When 121Sb Mössbauer spectroscopy of Y6Sb2TeSe3 (C2/m) is calculated with r2SCAN+rVV10, the δ(Sb) relative to InSb is 1.71 mm/s, the nuclear quadrupole coupling constant of antimony is -0.71 mm/s, the EFG Vzz (Sb) is 1.63 ×10²¹ V/m² and the Sb quadrupolar asymmetry parameter ηQ is 0.39.
When 121Sb Mössbauer spectroscopy of Ni8Ge2Sb (C2/m) is calculated with r2SCAN, the δ(Sb) relative to InSb is 3.12 mm/s, the nuclear quadrupole coupling constant of antimony is 4.26 mm/s, the EFG Vzz (Sb) is -9.71 ×10²¹ V/m² and the Sb quadrupolar asymmetry parameter ηQ is 0.05.
When 121Sb Mössbauer spectroscopy of YTiSbO6 (P-31c) is calculated with r2SCAN, the δ(Sb) relative to InSb is 8.28 mm/s, the nuclear quadrupole coupling constant of antimony is -1.16 mm/s, the EFG Vzz (Sb) is 2.64 ×10²¹ V/m² and the Sb quadrupolar asymmetry parameter ηQ is 0.00.
We ran r2SCAN on 121Sb Mössbauer spectroscopy of gold antimonide Au3Sb2 (P-3m1) and found that its δ(Sb) relative to InSb is -2.08 mm/s, its nuclear quadrupole coupling constant of antimony is 1.02 mm/s, its EFG Vzz (Sb) is -2.33 ×10²¹ V/m² and its Sb quadrupolar asymmetry parameter ηQ is 0.00.
We ran r2SCAN+rVV10 on 121Sb Mössbauer spectroscopy of Sr4Sb2N (I4/mmm) and found that its δ(Sb) relative to InSb is 1.26 mm/s, its nuclear quadrupole coupling constant of antimony is 0.74 mm/s, its EFG Vzz (Sb) is -1.68 ×10²¹ V/m² and its Sb quadrupolar asymmetry parameter ηQ is 0.00.
We ran r2SCAN on 121Sb Mössbauer spectroscopy of tantalum cobalt gallium antimonide Ta2Co2GaSb (I-42d) and found that its δ(Sb) relative to InSb is 3.41 mm/s, its nuclear quadrupole coupling constant of antimony is -1.24 mm/s, its EFG Vzz (Sb) is 2.82 ×10²¹ V/m² and its Sb quadrupolar asymmetry parameter ηQ is 0.00.
We ran r2SCAN on 121Sb Mössbauer spectroscopy of Pb4AlSb3O13 (R3m) and found that its δ(Sb) relative to InSb is 8.25 mm/s, its nuclear quadrupole coupling constant of antimony is 5.94 mm/s, its EFG Vzz (Sb) is -13.6 ×10²¹ V/m² and its Sb quadrupolar asymmetry parameter ηQ is 0.04.
We ran r2SCAN on 121Sb Mössbauer spectroscopy of Ti4AlC2Sb (P-6m2) and found that its δ(Sb) relative to InSb is -0.20 mm/s, its nuclear quadrupole coupling constant of antimony is 11.68 mm/s, its EFG Vzz (Sb) is -26.6 ×10²¹ V/m² and its Sb quadrupolar asymmetry parameter ηQ is 0.00.
We ran r2SCAN+rVV10 on 121Sb Mössbauer spectroscopy of Ag7SbTe6 (R3) and found that its δ(Sb) relative to InSb is -5.26 mm/s, its nuclear quadrupole coupling constant of antimony is -0.39 mm/s, its EFG Vzz (Sb) is 0.89 ×10²¹ V/m² and its Sb quadrupolar asymmetry parameter ηQ is 0.00.
When 121Sb Mössbauer spectroscopy of La3GeSb (Cmcm) is calculated with r2SCAN+rVV10, the δ(Sb) relative to InSb is 1.20 mm/s, the nuclear quadrupole coupling constant of antimony is 3.44 mm/s, the EFG Vzz (Sb) is -7.84 ×10²¹ V/m² and the Sb quadrupolar asymmetry parameter ηQ is 0.52.
When 121Sb Mössbauer spectroscopy of hafnium zirconium manganese antimonide Hf4ZrMnSb2 (I4/mcm) is calculated with r2SCAN, the δ(Sb) relative to InSb is 2.15 mm/s, the nuclear quadrupole coupling constant of antimony is -6.39 mm/s, the EFG Vzz (Sb) is 14.6 ×10²¹ V/m² and the Sb quadrupolar asymmetry parameter ηQ is 0.95.
We ran r2SCAN on 121Sb Mössbauer spectroscopy of Na4AlSbO6 (C2) and found that its δ(Sb) relative to InSb is 7.58 mm/s, its nuclear quadrupole coupling constant of antimony is -1.20 mm/s, its EFG Vzz (Sb) is 2.74 ×10²¹ V/m² and its Sb quadrupolar asymmetry parameter ηQ is 0.43.